First-principles data

SrZn in Cmcm
functional: DFT-r2SCAN
remark: the magnetic order is undecided
magnetization M: 0.07 μ_B/atom

MoSe₂ (molybdenum diselenide) in R3m
functional: HSE06+D3
magnetization M: 0.00 μ_B/atom

Ag4Au3 in Immm
functional: DFT-r2SCAN
magnetization M: 0.00 μ_B/atom

Hg₅O₁₀Re₂ in P2₁/c
functional: r²SCAN+rVV10
magnetization M: 0.00 μ_B/atom